{"compound": "LiCdZnInTe4", "space_group": "I-4", "system": "gap: HSE06, wavelength: 248, period: 100, width: 30, height: 150", "method": "Meep, on r²SCAN with the gap of HSE06", "wire-grid extinction ratio at 248 nm [dB]": 44.7, "wire-grid transmittance at 248 nm [%]": 40}
{"compound": "zirconium aluminum carbide (Zr7Al6C11)", "space_group": "No. 166", "method": "Meep, on r²SCAN", "wire-grid extinction ratio at 248 nm [dB]": 60.6, "wire-grid transmittance at 248 nm [%]": 41}